Simulation summary

We ran r2SCAN meta-GGA on rhombohedral Ba3SrIrO6 in R-3c and found that its rms displacement at 298 K (Ba, c) is 0.084 Å, its rms displacement at 298 K (Ba, perpendicular to c) is 0.084 Å, its rms displacement at 298 K (Sr, c) is 0.068 Å, its rms displacement at 298 K (Sr, perpendicular to c) is 0.084 Å, its rms displacement at 298 K (Ir, c) is 0.058 Å and its rms displacement at 298 K (Ir, perpendicular to c) is 0.063 Å.
When monoclinic Ba2Pd(PO4)2 in C2/m is calculated with r2SCAN meta-GGA, the rms displacement at 298 K (P, a) is 0.078 Å, the rms displacement at 298 K (P, b) is 0.082 Å, the rms displacement at 298 K (P, c) is 0.086 Å, the rms displacement at 298 K (O, a) is 0.097 Å, the rms displacement at 298 K (O, b) is 0.109 Å and the rms displacement at 298 K (O, c) is 0.111 Å.
We ran r²SCAN+U on trigonal KCaUCl6 in P-31c and found that its rms displacement at 298 K (Cl, c) is 0.229 Å and its rms displacement at 298 K (Cl, perpendicular to c) is 0.208 Å.
When NASICON-type AgZr2(PO4)3 is calculated with r2SCAN meta-GGA, the rms displacement at 298 K (Ag, c) is 0.092 Å, the rms displacement at 298 K (Ag, perpendicular to c) is 0.453 Å, the rms displacement at 298 K (Zr, c) is 0.067 Å, the rms displacement at 298 K (Zr, perpendicular to c) is 0.075 Å, the rms displacement at 298 K (P, c) is 0.083 Å and the rms displacement at 298 K (P, perpendicular to c) is 0.074 Å.
We ran r²SCAN+rVV10 on orthorhombic BaMgSe2 in Pnma and found that its rms displacement at 298 K (Ba, a) is 0.107 Å, its rms displacement at 298 K (Ba, b) is 0.094 Å, its rms displacement at 298 K (Ba, c) is 0.109 Å, its rms displacement at 298 K (Mg, a) is 0.135 Å, its rms displacement at 298 K (Mg, b) is 0.106 Å and its rms displacement at 298 K (Mg, c) is 0.124 Å.
We ran r²SCAN+rVV10 on monoclinic Ca6Se5 in C2/m and found that its rms displacement at 298 K (Ca, a) is 0.102 Å, its rms displacement at 298 K (Ca, b) is 0.102 Å, its rms displacement at 298 K (Ca, c) is 0.102 Å, its rms displacement at 298 K (Se, a) is 0.094 Å, its rms displacement at 298 K (Se, b) is 0.093 Å and its rms displacement at 298 K (Se, c) is 0.094 Å.
We ran r2SCAN meta-GGA on orthorhombic K2HgCl4·H2O in Pbam and found that its rms displacement at 298 K (Cl, a) is 0.166 Å, its rms displacement at 298 K (Cl, b) is 0.152 Å and its rms displacement at 298 K (Cl, c) is 0.179 Å.
When wurtzite CdSe in P63mc is calculated with r²SCAN+rVV10, the rms displacement at 298 K (Cd, c) is 0.151 Å, the rms displacement at 298 K (Cd, perpendicular to c) is 0.149 Å, the rms displacement at 298 K (Se, c) is 0.131 Å and the rms displacement at 298 K (Se, perpendicular to c) is 0.132 Å.
We ran r2SCAN meta-GGA on NaAuF4 in I4/mcm and found that its rms displacement at 298 K (Na, c) is 0.129 Å, its rms displacement at 298 K (Na, perpendicular to c) is 0.133 Å, its rms displacement at 298 K (Au, c) is 0.100 Å, its rms displacement at 298 K (Au, perpendicular to c) is 0.096 Å, its rms displacement at 298 K (F, c) is 0.127 Å and its rms displacement at 298 K (F, perpendicular to c) is 0.132 Å.
We ran r2SCAN meta-GGA on monoclinic NaErO2 in C2/c and found that its rms displacement at 298 K (Na, a) is 0.085 Å, its rms displacement at 298 K (Na, b) is 0.088 Å, its rms displacement at 298 K (Na, c) is 0.130 Å, its rms displacement at 298 K (Er, a) is 0.064 Å, its rms displacement at 298 K (Er, b) is 0.060 Å and its rms displacement at 298 K (Er, c) is 0.060 Å.
When orthorhombic Ca3GeSe4 in Pmm2 is calculated with r²SCAN+rVV10, the rms displacement at 298 K (Se, a) is 0.096 Å, the rms displacement at 298 K (Se, b) is 0.098 Å and the rms displacement at 298 K (Se, c) is 0.098 Å.
When monoclinic In(TeO3)Cl in P21/c is calculated with r²SCAN+rVV10, the rms displacement at 298 K (Cl, a) is 0.101 Å, the rms displacement at 298 K (Cl, b) is 0.146 Å, the rms displacement at 298 K (Cl, c) is 0.100 Å, the rms displacement at 298 K (O, a) is 0.121 Å, the rms displacement at 298 K (O, b) is 0.091 Å and the rms displacement at 298 K (O, c) is 0.087 Å.
We ran r²SCAN+U on monoclinic Mg3MnO2(BO3)2 in C2/m and found that its rms displacement at 298 K (Mg, a) is 0.076 Å, its rms displacement at 298 K (Mg, b) is 0.070 Å, its rms displacement at 298 K (Mg, c) is 0.066 Å, its rms displacement at 298 K (Mn, a) is 0.056 Å, its rms displacement at 298 K (Mn, b) is 0.055 Å and its rms displacement at 298 K (Mn, c) is 0.051 Å.
When layered double perovskite Cs4CdSb2Cl12 is calculated with r²SCAN+rVV10, the rms displacement at 298 K (Cl, c) is 0.188 Å and the rms displacement at 298 K (Cl, perpendicular to c) is 0.196 Å.
When Ca6N2Se3 in R-3c is calculated with r2SCAN meta-GGA, the rms displacement at 298 K (Ca, c) is 0.094 Å, the rms displacement at 298 K (Ca, perpendicular to c) is 0.099 Å, the rms displacement at 298 K (N, c) is 0.076 Å, the rms displacement at 298 K (N, perpendicular to c) is 0.090 Å, the rms displacement at 298 K (Se, c) is 0.097 Å and the rms displacement at 298 K (Se, perpendicular to c) is 0.089 Å.
We ran r2SCAN meta-GGA on monoclinic Sr4GeN4 in P21/c and found that its rms displacement at 298 K (Sr, a) is 0.096 Å, its rms displacement at 298 K (Sr, b) is 0.090 Å, its rms displacement at 298 K (Sr, c) is 0.095 Å, its rms displacement at 298 K (Ge, a) is 0.069 Å, its rms displacement at 298 K (Ge, b) is 0.076 Å and its rms displacement at 298 K (Ge, c) is 0.076 Å.
When monoclinic Rb2(OH)Br in P21/m is calculated with r²SCAN+rVV10, the rms displacement at 298 K (Rb, a) is 0.175 Å, the rms displacement at 298 K (Rb, b) is 0.160 Å, the rms displacement at 298 K (Rb, c) is 0.153 Å, the rms displacement at 298 K (O, a) is 0.175 Å, the rms displacement at 298 K (O, b) is 0.154 Å and the rms displacement at 298 K (O, c) is 0.172 Å.
When GdAl3(BO3)4 in R32 is calculated with r2SCAN meta-GGA, the rms displacement at 298 K (O, c) is 0.080 Å and the rms displacement at 298 K (O, perpendicular to c) is 0.068 Å.
When monoclinic La2Be2O5 in C2/c is calculated with r2SCAN meta-GGA, the rms displacement at 298 K (O, a) is 0.088 Å, the rms displacement at 298 K (O, b) is 0.087 Å and the rms displacement at 298 K (O, c) is 0.090 Å.
When monoclinic GaS in C2/m is calculated with r²SCAN+rVV10, the rms displacement at 298 K (Ga, a) is 0.114 Å, the rms displacement at 298 K (Ga, b) is 0.098 Å, the rms displacement at 298 K (Ga, c) is 0.111 Å, the rms displacement at 298 K (S, a) is 0.114 Å, the rms displacement at 298 K (S, b) is 0.094 Å and the rms displacement at 298 K (S, c) is 0.108 Å.
We ran r²SCAN+U+rVV10 on hexagonal MoI3 in P63/mcm and found that its rms displacement at 298 K (Mo, c) is 0.139 Å, its rms displacement at 298 K (Mo, perpendicular to c) is 0.134 Å, its rms displacement at 298 K (I, c) is 0.158 Å and its rms displacement at 298 K (I, perpendicular to c) is 0.157 Å.
When wurtz-stannite Ag2ZnSiS4 is calculated with r2SCAN meta-GGA, the rms displacement at 298 K (Si, a) is 0.093 Å, the rms displacement at 298 K (Si, b) is 0.097 Å, the rms displacement at 298 K (Si, c) is 0.095 Å, the rms displacement at 298 K (S, a) is 0.113 Å, the rms displacement at 298 K (S, b) is 0.109 Å and the rms displacement at 298 K (S, c) is 0.109 Å.
We ran r²SCAN+U on rhombohedral NiZrF6 in R-3 and found that its rms displacement at 298 K (Ni, c) is 0.081 Å, its rms displacement at 298 K (Ni, perpendicular to c) is 0.087 Å, its rms displacement at 298 K (Zr, c) is 0.078 Å, its rms displacement at 298 K (Zr, perpendicular to c) is 0.084 Å, its rms displacement at 298 K (F, c) is 0.127 Å and its rms displacement at 298 K (F, perpendicular to c) is 0.125 Å.
When monoclinic Na2Cu2TeO6 in C2/m is calculated with r2SCAN meta-GGA, the rms displacement at 298 K (Te, a) is 0.064 Å, the rms displacement at 298 K (Te, b) is 0.053 Å, the rms displacement at 298 K (Te, c) is 0.071 Å, the rms displacement at 298 K (O, a) is 0.089 Å, the rms displacement at 298 K (O, b) is 0.074 Å and the rms displacement at 298 K (O, c) is 0.092 Å.